Computed values

gaseous AsCl2(SMe), name: dichloro(methanethiolato)arsine; binary-encounter-Bethe (BEB) theory on G0W0 levels//ωB97X-D3(BJ) (remark: not checked against measurements); electron energy at which the ionization cross section peaks 65 eV
gaseous SnH2(OH)2, name: dihydridodihydroxotin; binary-encounter-Bethe (BEB) theory on G0W0 levels//ωB97X-D3(BJ) (remark: not checked against measurements); electron energy at which the ionization cross section peaks 79 eV
gaseous Bi(NH2)3, name: triamidobismuth; binary-encounter-Bethe (BEB) theory on G0W0 levels//ωB97X-D3(BJ) (remark: not checked against measurements); electron energy at which the ionization cross section peaks 69 eV
gaseous AlCl2(OH2), name: aquadichloroaluminium; binary-encounter-Bethe (BEB) theory on G0W0 levels//ωB97X-D3(BJ) (remark: not checked against measurements); electron energy at which the ionization cross section peaks 66 eV
gaseous SiF3(SH), name: trifluoro(sulfanyl)silane; binary-encounter-Bethe (BEB) theory on G0W0 levels//ωB97X-D3(BJ) (remark: not checked against measurements); electron energy at which the ionization cross section peaks 92 eV
gaseous GaH3(NMe3), name: trihydrido(trimethylamine)gallium; binary-encounter-Bethe (BEB) theory on G0W0 levels//ωB97X-D3(BJ) (remark: not checked against measurements); electron energy at which the ionization cross section peaks 74 eV
gaseous ZnMePh, name: methyl(phenyl)zinc; binary-encounter-Bethe (BEB) theory on G0W0 levels//ωB97X-D3(BJ) (remark: not checked against measurements); electron energy at which the ionization cross section peaks 74 eV
gaseous InH3, name: indium trihydride; binary-encounter-Bethe (BEB) theory on G0W0 levels//ωB97X-D3(BJ) (remark: not checked against measurements); electron energy at which the ionization cross section peaks 70 eV
gaseous XeF4, name: xenon tetrafluoride; binary-encounter-Bethe (BEB) theory on G0W0 levels//ωB97X-D3(BJ) (remark: not checked against measurements); electron energy at which the ionization cross section peaks 107 eV
gaseous Sn(OH)2, name: dihydroxotin; binary-encounter-Bethe (BEB) theory on G0W0 levels//ωB97X-D3(BJ) (remark: not checked against measurements); electron energy at which the ionization cross section peaks 76 eV
gaseous GeCl2(NH3), name: amminedichlorogermanium; binary-encounter-Bethe (BEB) theory on G0W0 levels//ωB97X-D3(BJ) (remark: not checked against measurements); electron energy at which the ionization cross section peaks 64 eV
gaseous GaCl2(OMe), name: dichloro(methoxo)gallium; binary-encounter-Bethe (BEB) theory on G0W0 levels//ωB97X-D3(BJ) (remark: not checked against measurements); electron energy at which the ionization cross section peaks 78 eV
gaseous SnMe2(OH)2, name: dihydroxodimethyltin; binary-encounter-Bethe (BEB) theory on G0W0 levels//ωB97X-D3(BJ) (remark: not checked against measurements); electron energy at which the ionization cross section peaks 76 eV
gaseous SiCl(NMe2), name: chloro(dimethylamido)silicon; binary-encounter-Bethe (BEB) theory on G0W0 levels//ωB97X-D3(BJ) (remark: not checked against measurements); electron energy at which the ionization cross section peaks 68 eV
gaseous Ge(NH2)(dmamp), name: amido(1-dimethylamino-2-methyl-2-propoxo)germanium; binary-encounter-Bethe (BEB) theory on Hartree-Fock orbitals with an ωB97M-V threshold (remark: not checked against measurements); electron energy at which the ionization cross section peaks 76 eV
gaseous SiF3(OSiMe3), name: trifluoro(trimethylsiloxy)silane; binary-encounter-Bethe (BEB) theory on G0W0 levels//ωB97X-D3(BJ) (remark: not checked against measurements); electron energy at which the ionization cross section peaks 86 eV